tetragonal HgAl2S4 (No. 82)
functional: ensemble Monte Carlo (on r2SCAN's valleys corrected by HSE06)
average electron velocity over the first 50 nm at 20 kV/cm: 0.33 10⁷ cm/s
drift velocity of electrons in an electric field of 20 kV/cm: 0.356 10⁷ cm/s

tetragonal AgMg2AlTe4 (No. 121), bands: r2scan, direction: fastest, kelvin: 300, field: 20, length: 50
functional: Monte Carlo on r2SCAN's valleys
average electron velocity over the first 50 nm at 20 kV/cm: 0.85 10⁷ cm/s
electron mobility parallel to the electric field (Monte Carlo): 680 cm²/(V s)